Simulation summary

[DFT-r2SCAN] Y2Au3Si (yttrium gold silicide) (space group Fmmm): real part of the dielectric function at 633 nm = -5.7, imaginary permittivity ε″ at 633 nm = 11
[DFT-r2SCAN] intermetallic Sc6MnAl2 (space group P-62m): real part of the dielectric function at 633 nm = -0.58, imaginary permittivity ε″ at 633 nm = 13
[DFT-r2SCAN] intermetallic Sr3Ni2Al7 (space group R-3m): real part of the dielectric function at 633 nm = -3.0, imaginary permittivity ε″ at 633 nm = 14
[DFT-r2SCAN] intermetallic Mg4RhIn3 (space group P4/mmm): real part of the dielectric function at 633 nm = -22, imaginary permittivity ε″ at 633 nm = 16
[DFT-r2SCAN] intermetallic Sr2Pd4Sn3 (space group Cmce): real part of the dielectric function at 633 nm = -8.2, imaginary permittivity ε″ at 633 nm = 11
[DFT-r2SCAN] Sc4AgAl12 (space group Im-3m): real part of the dielectric function at 633 nm = -6.0, imaginary permittivity ε″ at 633 nm = 32
[DFT-r2SCAN] intermetallic Sc4Rh5In (space group P4/mmm): real part of the dielectric function at 633 nm = -4.2, imaginary permittivity ε″ at 633 nm = 12
[DFT-r2SCAN] RhAl2 (space group Fd-3m): real part of the dielectric function at 633 nm = 3.7, imaginary permittivity ε″ at 633 nm = 26
[DFT-r2SCAN] Ti3Ru4Sn (space group Pmmm): real part of the dielectric function at 633 nm = 23, imaginary permittivity ε″ at 633 nm = 33
[DFT-r2SCAN] intermetallic Y3Au2Al3 (space group P-62m): real part of the dielectric function at 633 nm = -10, imaginary permittivity ε″ at 633 nm = 16
[DFT-r2SCAN] intermetallic Ca5In4Al (space group P4/mmm): real part of the dielectric function at 633 nm = -10, imaginary permittivity ε″ at 633 nm = 13
[DFT-r2SCAN] intermetallic Ti2PdCu3Al2 (space group P-4m2): real part of the dielectric function at 633 nm = 2.1, imaginary permittivity ε″ at 633 nm = 13